Computed values

Task: estimate the HSE06 result for a defect pair of an yttrium dopant on a hafnium site and a silicon dopant on a hafnium site (Y(Hf)–Si(Hf)) in monoclinic hafnium(IV) oxide (charge 0, spin 1/2, about C1 symmetry, nucleus: Hf with 7 O at 2.01 to 2.27 Å, 2.12 Å from the atom with the most spin) (remark: a lower, rearranged state exists; the isotropic part lacks core polarization).
Answer: isotropic hyperfine coupling constant of ¹⁷⁷Hf -22.1 MHz and ¹⁷⁷Hf dipolar HFC A_dip (A∥ = A_iso + 2A_dip) 0.81 MHz

Task: estimate the r2SCAN+rVV10 result for the band of the rock of CH3 bonded to C (mixed with the rock of CH2 bonded to C and N; the 3rd highest in wavenumber of 3 such; 2 modes per cell) at the reacting site after the step N-H* + Hf(NEtMe)4 → N-Hf(NEtMe)3* + HNEtMe on (101) facet of SiO2 (α-cristobalite) terminated by NH2 at an areal density of 4.9 nm⁻² (1.6 nm² per periodic cell) (remark: such values missed their lab check in r2SCAN+rVV10; one of several forms of this termination; the product may have lower forms).
Answer: intensity-weighted band center in the harmonic approximation 793 cm-1 and harmonic frequency of the deuterated isotopologue (D replacing H) 585 cm-1